When ScMgAu [#189] is calculated with r2SCAN meta-GGA, the shortest Mg–Au bond length is 2.69 Å and the shortest Sc–Au bond length is 2.95 Å.
We ran r2SCAN meta-GGA on V [#70] and found that its shortest V–V bond length is 2.41 Å.
When CsRb2BO3 [Pmmn] is calculated with r2SCAN meta-GGA, the shortest B–O bond length is 1.39 Å, the shortest Rb–O bond length is 2.75 Å and the shortest Cs–O bond length is 3.07 Å.
When Rh₂VSi [#63] is calculated with r2SCAN meta-GGA, the shortest Rh–Si bond length is 2.44 Å and the shortest Rh–V bond length is 2.63 Å.
When HfMo3Fe8 [P3m1] is calculated with r2SCAN meta-GGA, the shortest Fe–Fe bond length is 2.39 Å, the shortest Mo–Fe bond length is 2.73 Å and the shortest Hf–Fe bond length is 2.85 Å.
When Tl₂Sr(TeO₃)₂ [#12] is calculated with r²SCAN+rVV10, the shortest Te–O bond length is 1.86 Å, the shortest Sr–O bond length is 2.50 Å and the shortest Tl–O bond length is 2.52 Å.
We ran r²SCAN+rVV10 on C30H22Br8Cd2N4O12 [P-1] and found that its shortest N–Cd bond length is 2.28 Å.
We ran r2SCAN meta-GGA on Hf₂TiIr₃ [#71] and found that its shortest Ti–Ir bond length is 2.59 Å and its shortest Hf–Ir bond length is 2.74 Å.
When TiF4 [I4/mmm] is calculated with r²SCAN+rVV10, the shortest Ti–F bond length is 1.78 Å.
When SrLaI₂Br₂ [#15] is calculated with r²SCAN+rVV10, the shortest Sr–Br bond length is 3.12 Å, the shortest La–Br bond length is 3.13 Å and the shortest Sr–I bond length is 3.34 Å.
We ran r²SCAN+rVV10 on C₁₀H₁₂N₂O₃S [#2] and found that its shortest C–S bond length is 1.74 Å.
We ran r2SCAN meta-GGA on Ca₂ZnGe₃ [#194] and found that its shortest Zn–Ge bond length is 2.41 Å, its shortest Ge–Ge bond length is 2.60 Å and its shortest Ca–Ge bond length is 3.05 Å.